First-principles data

When one H2O molecule in densified glassy SiO₂ (site of lowest insertion energy in one supercell, nearest atom of the unperturbed glass 2.16 Å from its center, tightest contact H–O 1.71 Å, thermal motion neglected) is calculated with r2SCAN+rVV10 (remark: the glass is a bond-switching model), the highest harmonic frequency from the guest-only partial Hessian is 3580 cm^-1, the guest harm. vib. freq. (2nd highest, glass fixed) is 3350 cm^-1, the 3rd highest harmonic vibrational wavenumber of the guest in the rigid glass is 1630 cm^-1, the 4th highest harmonic eigenfrequency of the guest with the glass immobilised is 940 cm^-1, the 5th highest harmonic eigenfrequency of the guest with the glass immobilised is 770 cm^-1 and the 6th highest harmonic eigenfrequency of the guest with the glass immobilised is 560 cm^-1.